First-principles data

[r2SCAN] Li24RhNb7O32 (Cm): shear modulus μ = 64 GPa, elastic modulus (E) = 159 GPa
[r2SCAN+rVV10] CaGa2Se4 (P-3m1): shear modulus μ = 19 GPa, elastic modulus (E) = 48 GPa
[PBEsol] geikielite (MgTiO3) (R-3): shear modulus μ = 89 GPa, elastic modulus (E) = 227 GPa
[r2SCAN+rVV10] Sr3In8Sn3 (Immm): shear modulus μ = 15 GPa, elastic modulus (E) = 41 GPa
[r2SCAN] Fe5Ni4 (I4/mmm): shear modulus μ = 63 GPa, elastic modulus (E) = 171 GPa
[r2SCAN] Ni5SiB (Cc): shear modulus μ = 66 GPa, elastic modulus (E) = 180 GPa
[r2SCAN] ZnIn2SnAs4 (I-42m): shear modulus μ = 32 GPa, elastic modulus (E) = 81 GPa
[r2SCAN+rVV10] pyrite-type PtBi2 (Pa-3): shear modulus μ = 35 GPa, elastic modulus (E) = 94 GPa